First-principles data

r²SCAN+rVV10 gives the band of the rock of CH3 bonded to two Al (mixed with the Si-O stretch of OH bonded to Al and Si; the higher in wavenumber of 2 such; one mode per cell) at the reacting site after the step O-SiMe3* + Al2Me6 → O-Al2Me5* + SiMe4 (earlier: SiMe3(NMe2) binds at O-H and loses NMe2 as HNMe2) on alpha-cristobalite SiO₂ (101) surface carrying 4.9 × 10¹⁴ single silanols/cm² (lateral cell size 1.6 nm²) (remark: not checked against measurements; the product may have lower forms) an infrared intensity (per cell, field normal to the surface) of 4.6 km/mol.